Calculated properties

Ca4F6O (P63mc, hexagonal)
functional: DD-r2SCANH
DD-r2SCANH minimum direct gap minus fundamental gap: 0.16 eV

NbO2 (I41/a)
functional: DD-r2SCANH with spin-orbit coupling
DD-r2SCANH minimum direct gap minus fundamental gap: 0.29 eV

In2O12W3 (P2/c, monoclinic)
functional: DD-r2SCANH with spin-orbit coupling
DD-r2SCANH minimum direct gap minus fundamental gap: 0.06 eV

GeLi2PbS4 (I-42m, tetragonal)
functional: DD-r2SCANH with spin-orbit coupling
DD-r2SCANH minimum direct gap minus fundamental gap: 0.06 eV